Computed values

bare GaAs(110), surface As atom (bonded to Ga, and to N of the adsorbate; 0.1 Å above the adsorbate-free surface's top heavy atom) beside reacted NF3 (split into FN (on As and Ga) and 2 × F (on Ga)), coverage 0.74 per nm² by r²SCAN on r²SCAN+rVV10 geometries (remark: other products may be lower) → As Bader charge (ground state) 0.40 e